Within LDA, Cl1 F2 Na1 (10$\bar{1}$0) (#166) (slab thickness = 8.6 Å) is found to have an electron affinity of 5.3 eV. A Cd dopant on an Al site (Cd$_\text{Al}$) (site 2 of 2) in Al2 As1 B4 N5 (#146) (1 out of 8) was studied in HSE06 (remark: doubtful: it includes the strain energy of another functional's geometry), where its substitution energy equals 6.2 eV.